Calculated properties

When Cu substituting for Ni at the Σ5 (210)[001] symmetric tilt grain boundary in NiAl with the CsCl structure (substituting for Ni 2.7 Å from the boundary plane, one solute atom per 0.73 nm²) is calculated with r²SCAN (remark: not checked against measurements), the energy change on moving the solute from a substitutional site in bulk NiAl to the segregation site is -0.05 eV. When an H atom (neighbours Zn at 1.56 Å (which has 3 O), Zn at 1.65 Å (3 O); nearest O at 2.25 and 2.71 Å) at an O vacancy holding one H (charge -1; as H on metal; the missing O was bonded to 2 In and 1 Zn; nearest metals In at 1.8 Å, In at 1.9 Å, Zn at 2.2 Å, Ga at 3.3 Å and Zn at 3.5 Å) in a-InGaZnO4 (cooling rate 3 K/ps) is calculated with LAK on r2SCAN geometries (remark: such values missed their lab check, which had only other elements; a learned potential made the glass; it may ionize in a larger cell; metals trap two of the electrons, and in HSE06 such forms are almost never as stable as charge +1), the ²H QCC (C_Q) is 0.073 MHz and the EFG tensor asymmetry is 0.62. We ran RPBE on rescaled r2SCAN geometries on brittle cleavage parallel to the (10-10) crystallographic plane of Pd2Si (space group P-62m) (Fe2P-type structure, cut between atomic planes 1.49 Å apart, with Pd and Si outermost on one side and Pd on the other) (remark: not checked against measurements) and found that its rigid decohesion energy (sum over both surfaces, no relaxation) is 2.95 J m-2 and its maximum traction under rigid separation (estimated at the r2SCAN peak-traction opening) is 21.1 GPa. When the gas-phase ligand exchange Al(CH3CH(CH3)O)(CH3)2 + SiCl(CH3)3 → Al(CH3CH(CH3)O)(CH3)Cl + Si(CH3)4 is calculated with r2SCAN-D4//ωB97X-D3(BJ) (remark: not checked against measurements), the ΔHr(T = 298 K) is -54.3 kJ/mol. When the aqueous cleavage of the Si-Si bond of Si(OH)3-SiH2PH2 (a cluster model of phosphorus-doped silicon) by F⁻ (3 further explicit waters, etchant at 1 mol/L, associative path) is calculated with ωB97M-V/SMD//B3LYP-D4 (remark: this method missed its lab check), the contribution of the gas-phase electronic energy to Δ‡G at T = 25 °C is -141.9 kJ/mol, the ΔΔG‡_solv (continuum model, 25 °C) is 121.8 kJ/mol, the ΔZPE‡ at 25 °C is 7.7 kJ/mol, the thermal enthalpy contribution to ΔG‡ at 25 °C is -0.1 kJ/mol and the entropic contribution (−TΔS‡) to the Gibbs free energy of activation at 25 °C is 52.9 kJ/mol. When interstitial oxygen neighboring interstitial oxygen in beta-Si3N4 (net spin 0 μB at charge 0 and 1 μB at charge -1, in a metastable form at charge -1) is calculated with r²SCAN (remark: a lower electronic state was found; such values missed their lab check), the Franck–Condon relaxation energy in charge state 0 after a vertical transition from charge state -1 is 1.16 eV, the electron–phonon coupling strength (Huang–Rhys factor) in charge state 0, from the geometry of charge state -1 is 27, the 1D effective phonon energy ħΩ, charge 0, 0/-1 CCD is 37 meV, the Franck–Condon relaxation energy in charge state -1 after a vertical transition from charge state 0 is 1.30 eV, the electron–phonon coupling strength (Huang–Rhys factor) in charge state -1, from the geometry of charge state 0 is 30 and the 1D effective phonon energy ħΩ, charge -1, 0/-1 CCD is 38 meV. We ran binary-encounter-Bethe (BEB) theory on Hartree-Fock orbitals with an ωB97M-V threshold on gaseous FeCl2(CO)3 (name: tricarbonyldichloroiron) (remark: not checked against measurements; a ground state's spin is unsure) and found that its electron collisional ionisation rate coefficient in a Maxwellian plasma with kT_e = 2 eV is 2.5e-16 m³/s and its electron collisional ionisation rate coefficient in a Maxwellian plasma with kT_e = 3 eV is 2.4e-15 m³/s. We ran GGA-PBEsol on polar o-Hf0.5Zr0.5O2 with 6.25% of the cations replaced by Mg and 3.12% of the O sites left vacant as compensation ((001) film at 0% biaxial strain, one quasi-random Hf15Zr15Mg2O62 cell, uniform polarization reversal through the tetragonal structure) (remark: not checked against measurements; the tetragonal structure is distorted) and found that its energy barrier for polarization reversal is 35.6 meV per formula unit, its energy of the polarization-reversed state with respect to the starting state, for a fixed dopant arrangement is 5.6 meV per formula unit and its half the switched polarization along c is 46.3 μC/cm².